First-principles data

Calculations on PtAl4 [R-3m] with EAM (force field) (remark: doubtful: it relaxed to a cell whose proportions differ from the given one's by over 8%; without LO-TO splitting) yield a highest zone-center phonon frequency of 303 cm-1.